With PBEsol, we obtain for Mo2NbTi (space group Imm2, No. 44) an electron-phonon resistivity at 300 K of 12.0 micro-ohm cm. Calculations on AlC2Ti2V (space group P63mc, No. 186) with PBEsol yield an electron-phonon resistivity at 300 K of 30.0 micro-ohm cm. Calculations on AgCu3Y2 (space group P4mm, No. 99) with PBEsol yield an electron-phonon resistivity at 300 K of 17.7 micro-ohm cm. Calculations on Ba2S3Y (space group P-3m1, No. 164) with PBEsol yield an electron-phonon resistivity at 300 K of 32.2 micro-ohm cm.